DFT results

| crystal | symmetry | case | functional | remark | average DOS within approximately ±0.4 eV of the Fermi level [states/eV per atom] |
|---|---|---|---|---|---|
| GaB₂AsSb₂ | P3m1 | zinc substitutional on boron (next to 3 As and 1 Sb), 1 in 8 | DFT (r2SCAN) | - | 0.082 |
| N$_3$NbTiZr | I4mm, no. 107 | Mn substitutional on Ti (MnTi), on 1 of 5 sublattice sites | DFT-PBE | doubtful | 0.434 |